Computed values

Sb2Te2S in C2/m was studied in r2SCAN+D3(BJ), where its lattice parameter a equals 7.193 Å, its cell parameter along the b axis equals 4.150 Å, its lattice parameter c equals 10.28 Å, its calculated density equals 5.911 g/cc, its mean nearest-neighbour distance equals 2.932 Å and its mean bond length at the Sb site for 6-fold coordination equals 2.939 Å.
BaPdInGa in R3m was studied in PET-MAD-S 1.6 (machine-learned potential), where its average volume per atom equals 26.9 A^3/atom.
Within MACE-MPA-0+D3(BJ) (machine-learned potential), ordered LuAl₀.₅In₀.₅O₃ in P2₁/c (remark: without LO-TO splitting) is found to have a maximum zone-center phonon frequency (no LO-TO splitting) of 656 cm^-1.
YNiCuZn in R3m was studied in DFT-PBEsol, where its average volume per atom equals 16.4 A^3/atom.
Rb₄BeP₂ in R3̄m was studied in DFT-PBEsol, where its hole eff. mass (directional harmonic avg.) equals 1.695 m_0, its GH equals 7.82 GPa, its polycrystalline Young's modulus (Hill) equals 20.33 GPa, its C11 equals 29.76 GPa, its C12 equals 11.74 GPa and its C13 equals 7.07 GPa.
V₃Cr₂W₇ in Immm was studied in SevenNet-0 (machine-learned potential), where its average volume per atom equals 14.7 A^3/atom.
Within DFT-r2SCAN, YVCu₂Te₄ in P2/m is found to have a ⟨dNN⟩ (V site, 6-fold coordination) of 2.879 Å.
Within MACE-MPA-0+D3(BJ) (machine-learned potential), BaSrSc2Se6 in Cm is found to have a lowest optical phonon frequency at Γ (imaginary shown as negative) of 48.41 cm^-1.